DFT results

Na2CeMnCl8 [P2/m] | r²SCAN+U+rVV10 | density-of-states mass of conduction electrons: 26 m0 | electron effective density of states (Nc) at 300 K: 3.3e+21 cm⁻³ | energy of the next same-spin conduction band above the lowest conduction band: 0.08 eV | separation between the spin-up and spin-down conduction band minima: 0.05 eV | hole mass: 3.0 m0 | effective hole mass for density of states calculations: 3.8 m0